Simulation summary

Within optB88-vdW//rev-vdW-DF2, AlF + H → Al + HF (all species adsorbed on Al-terminated RuAl(100)) (remark: the same calculation in rev-vdW-DF2 missed its lab check; a lower path, on which other bonds change too, may exist; a lower minimum lies just before the saddle) is found to have a barrier height from the separately adsorbed reactants of 2.58 eV.
An O atom (bonded to 4 Zn; 3.74 Å from the defect) at interstitial H (charge +1; as a hydroxyl; nearest metals Zn at 2.3 Å, Zn at 2.3 Å, Zn at 2.5 Å, Zn at 2.5 Å and In at 2.6 Å) in non-crystalline In-Zn oxide of metal composition In:Zn = 1:3 was studied in r2SCAN (remark: not checked against measurements; a learned potential made the glass; without the cell's charged background, about 0.2 eV higher per unit of positive charge; with the core hole its sign may differ), where its O 1s BE shift (initial state only) vs. mean O BE of the defect-free film equals 0.51 eV and its O 1s binding energy shift in the initial-state approximation, relative to the same atom without the defect equals 0.41 eV.
Within RPA@PBEsol//r2SCAN+rVV10, adsorbed SiH4 on a bare monoclinic HfO2 (-111) surface (not dissociated, surface concentration 0.76E14 cm-2) (remark: not checked against measurements; at best metastable, as a reacted form is lower in r2SCAN+rVV10) is found to have an energy of adsorption, negative when adsorption is favorable of -0.53 eV.
The etch step HBr(g) → Br (held as an anion, near the surface but with no covalent bond to it) + H (on 1 OH) (HBr splitting its H-Br bond, starting over Al and O) on amorphous Al2O3 surface bearing 7.2 OH per square nanometre (simulation cell with a 1.11 nm² cross-section parallel to the surface) was studied in rev-vdW-DF2//r2SCAN+rVV10 (remark: not checked against measurements; one patch of a glass that a learned potential made; the surface is metastable, as it has a lower form), where its adsorption energy of the reactant in the initial state, negative when bound equals -0.47 eV, its ΔE_rxn (separated reactants → product) equals -0.39 eV and its relative energy of the most energetically favourable product found for the same dissociation (separated reactants taken as zero, bonding possibly unlike that in the equation) equals -1.02 eV.
Within r2SCAN+rVV10, Al-doped polar orthorhombic ZrO2 (Pca2₁) with Al on 12.5% of cation sites and charge-compensating vacancies on 3.12% of O sites (zero stress, single Zr28Al4O62 SQS, homogeneous polarization switching via the tetragonal phase) (remark: not checked against measurements; the polar phase is strongly distorted; the reversed state isn't stable) is found to have a barrier for reaching the tetragonal structure of 8.2 meV per formula unit.
Within r2SCAN ΔSCF on r2SCAN+rVV10 geometries, an O atom (in C4H10AlO; bonded to C and Al, and to Si of the surface) of reacted AlMe2(OiPr) (split into C4H10AlO (on Si) and CH3 (on Si)) on bare Si(100), with buckled dimers (p(2×2)) (coverage 0.85 per nm²) (remark: its lab check passed, but had no case like this; other products may be lower) is found to have an O 1s core-electron binding energy (CEBE) from the adsorbate-free substrate's vacuum level on a scale anchored to one measured line of 538.19 eV.
N-substituted SiGe (F-43m, Ge-site dopant fraction 6.25%, dopant concentration 1.5×10²¹ cm⁻³) (ordered alloy, periodic dopants (q = 0, site sym. 3m), undoped r2SCAN cell, w/o SOC) was studied in LAK on r2SCAN geometries (remark: not checked against measurements; another form is close in energy, and other methods may prefer it; one dopant per cell can't show mixed charge states), where its number of mobile carriers per dopant in the bands of the host equals 0.00.
Within r2SCAN+rVV10//rev-vdW-DF2, the reaction CC(CF3)O* → CF3CO* + C* on Rh(211) (remark: not checked against measurements; the slab's lower magnetic state isn't used) is found to have a ΔEr (each adsorbed species calculated separately) of -0.16 eV.
the splitting of surface-bound OH into adsorbed hydrogen and oxygen atoms on Cu(111) was studied in rev-vdW-DF2, where its length of the breaking O-H bond in the transition state equals 1.52 Å, its magnitude of the imaginary frequency at the transition state in the rigid-slab approximation equals 991 cm⁻¹, its net Bader charge of the adsorbate at the transition state equals -0.86 e and its ZPE difference between transition state and initial state equals -0.19 eV.
Within r2SCAN+rVV10, the etch step *TiCl + *Cl → TiCl2(g) (the Ti is an adatom, and takes Cl from the terrace) on Ti(0001) with 0.8 Cl/nm² on the terrace (simulation cell with a 1.19 nm² cross-section parallel to the surface) (remark: r2SCAN+rVV10's magnetism here may be an artefact; the saddle may be that of another motion) is found to have a ΔZPE of the barrier of -0.01 eV.
the Ag(N2) + Cl⁻ channel of DEA to gaseous AgCl(N2) was studied in r2SCAN-D4//ωB97X-D3(BJ) (remark: not checked against measurements; a ligand is only loosely held, with no true bond), where its thermochemical threshold at 0 K equals 0.28 eV.
the elementary step SiCl2N(CH3)2* + * → SiClN(CH3)2* + Cl* on TaSi2(10-12) with Si termination was studied in harmonic transition-state theory on rev-vdW-DF2 (remark: this method missed its lab check on barriers; the barrier may be far too high, as the path may not begin at the reactant's lowest pose), where its log10(k1/s⁻¹), forward step, T = 200 °C equals 6.1, its log10(k1/s⁻¹), forward step, T = 300 °C equals 7.3, its log10(k1/s⁻¹), forward step, T = 400 °C equals 8.2 and its base-10 logarithm of the per-site reverse rate constant in s⁻¹ at 300 °C and unit coverages equals 5.3.